DFT results

cubic ordered Zr3Sn0.5Si0.5 [Pm-3, cubic] was studied in DFT-HSE06, where its longitudinal speed of sound in a polycrystal equals 4.927 km/s, its transverse speed of sound in a polycrystal equals 2.536 km/s and its elastic Debye temperature equals 305.9 K.

Cs2AuBi [Cmcm] was studied in DFT (LDA), where its volume equals 38.9 Å³/atom.

Within DFT-PBEsol, orthorhombic KBa2SbO5 [Immm, orthorhombic] is found to have a bulk modulus of 82 GPa.

Within DFT-r2SCAN, trigonal YBiCu2O4 [P-3m1, trigonal] (1 + 1 superlattice) is found to have a hole mass (harmonic mean over directions) of 1.679 m_e and a median energy of the optical transitions of 5.513 eV.

Within DFT-HSE06, SrCaZnTe3 [Cmcm] is found to have a hole mass (harmonic mean over directions) of 0.437 m_e and a highest zone-centre vibration of the computed cell of 201.0 cm⁻¹.

SrCaIr2Fe2Ge4 [C222] was studied in DFT-PBEsol (remark: doubtful: it relaxed to a cell whose proportions differ from the given one's by over 8%), where its energy of mixing from CaIrFeGe2 and SrIrFeGe2 in the I-4m2 structure equals 4.399 meV/atom, its Poisson's ratio (Hill average) equals 0.276, its longitudinal speed of sound in a polycrystal equals 4.592 km/s, its transverse speed of sound in a polycrystal equals 2.554 km/s and its elastic Debye temperature equals 326.7 K.

tetragonal CrSn2 [I4/mmm, tetragonal] was studied in optB88-vdW, where its density of states within about 0.2 eV of the Fermi level equals 0.436 states/eV per atom, its mean Fermi velocity equals 1.779 10⁵ m/s, its shear modulus (Hill average) equals 55.36 GPa, its Young's modulus (Hill average) equals 139.7 GPa, its elastic constant C11 equals 162.6 GPa and its elastic constant C12 equals 70.54 GPa.

trigonal Tl3ClBr2 [P-3m1, trigonal] was studied in MS2 (remark: doubtful: it includes the strain energy of another functional's geometry), where its formation energy equals -0.85 eV/atom.

Within PET-OMAD-S (machine-learned potential), orthorhombic Mo2Al3 [Fdd2, orthorhombic] (remark: without LO-TO splitting) is found to have a highest zone-center phonon frequency of 451 cm-1.

orthorhombic ordered Zr0.5Ti0.5GeO4 [Immm, orthorhombic] (at 5 GPa) was studied in SG4, where its volume equals 10.3 Å³/atom.

Within DFT-r2SCAN, FeNi5 [P4/mmm] is found to have a net magnetic moment of 1.09 μB/atom.

tetragonal BeNaAgSiSe4 [I-4, tetragonal] was studied in DFT-r2SCAN (remark: doubtful: the cell and its end members may not have kept one structure), where its energy of mixing from BeAg2SiSe4 and BeNa2SiSe4 in the I-4 structure equals 21.41 meV/atom.

tetragonal ordered Ba0.5Sr0.5La2CdO5 [I422, tetragonal] was studied in SevenNet-l3i5+D3(BJ) (machine-learned potential) (remark: without LO-TO splitting), where its highest zone-center phonon frequency equals 619 cm-1.

Within optPBE-vdW, tetragonal Rb2AgZrOF5 [I4mm, tetragonal] is found to have a formation energy of -2.97 eV/atom.

trigonal ScAuS2 [P3m1, trigonal] was studied in WC (remark: doubtful: it includes the strain energy of another functional's geometry), where its energy relative to the R-3m structure equals 115.8 meV/atom.

trigonal ordered Sc0.5Ga0.5N [P-3m1, trigonal] was studied in SCAN, where its calculated band gap equals 0.92 eV.

Within HSEsol, cubic SrPdF6 [Fm-3m, cubic] (+3% biaxial strain in the (001) plane) is found to have a calculated smallest direct gap of 4.546 eV, an energy relative to the unstrained cell of 13.57 meV/atom and a mean in-plane stress, positive in tension of 3.359 GPa.

NiPtPd8Bi2 [C2/m] (at 3 GPa) was studied in DFT-HSE06, where its density of states within about 0.4 eV of the Fermi level equals 0.498 states/eV per atom.

Sc4Te5Se [C2] was studied in GW (G0W0 from r²SCAN), where its calculated band gap equals 1.53 eV.

trigonal TaPt2S2Se4 [P3m1, trigonal] was studied in optB88-vdW (remark: doubtful: it includes the strain energy of another functional's geometry), where its formation energy equals -0.56 eV/atom.

Within DFT-PBEsol, monoclinic Cu2MgSiO4 [C2/m, monoclinic] is found to have a mean electron effective mass of 0.51 m_e.

Within SevenNet-0 (machine-learned potential), tetragonal SrIr2As2 [I4/mmm, tetragonal] is found to have an elastic constant C11 of 137.5 GPa, an elastic constant C12 of 79.66 GPa, an elastic constant C13 of 41.94 GPa, an elastic constant C33 of 56.69 GPa and an elastic constant C44 of -0.39 GPa.

tetragonal HfAlC2 [P4/mmm, tetragonal] was studied in DFT (LDA), where its density of states within about 0.2 eV of the Fermi level equals 0.599 states/eV per atom and its mean Fermi velocity equals 4.356 10⁵ m/s.

hexagonal Hf4InPtN2 [P-6m2, hexagonal] was studied in PBEsol+SOC, where its density of states within about 0.2 eV of the Fermi level equals 0.493 states/eV per atom.

rhombohedral ordered Cd0.4Zn0.6S0.4Se0.6 [R3m, rhombohedral] (-2% biaxial strain in the (11-20) plane) was studied in PET-OMAD-S (machine-learned potential) (remark: without LO-TO splitting), where its highest zone-center phonon frequency equals 332 cm-1.

Within DFT-HSE06, xenotime-type GdAsO4 (+2.25% shear strain between [110] and [001]) is found to have a largest spin moment on one atom of 6.947 μB, an energy relative to the unstrained cell of 1.253 meV/atom and a shear stress of 1.309 GPa.

Na2Li2SnO4 [C2/m] (+3% uniaxial strain along [100], other dimensions held) was studied in CAM-B3LYP, where its calculated smallest direct gap equals 6.735 eV.

Within DFT-HSE06, hexagonal NaVI3 [P63/mmc, hexagonal] (remark: not the ground state) is found to have a calculated band gap of 2.71 eV.

Within DFT-PBEsol, rhombohedral ordered Mg0.25Hg0.5Zn0.25Te [R3m, rhombohedral] is found to have a bulk modulus of 42 GPa.

trigonal Ti6Ga2O [P-3m1, trigonal] was studied in MACE-MPA-0 (machine-learned potential), where its lowest optical phonon at the zone centre (negative if imaginary) equals 82.26 cm⁻¹.

Within DFT-PBEsol, PdNiAgIn2 [P3m1] (at 4 GPa) is found to have a resistivity from phonons at 300 K (in the basal plane) of 8.043 μΩ cm, a resistivity from phonons at 300 K (along c) of 14.61 μΩ cm, an electron-phonon coupling constant λ of 0.350 and an electrons' mean free path at 300 K of 10.62 nm.

Within PBEsol+SOC, tetragonal V2Os3 [I4/mmm, tetragonal] is found to have a density of states within about 0.2 eV of the Fermi level of 0.876 states/eV per atom.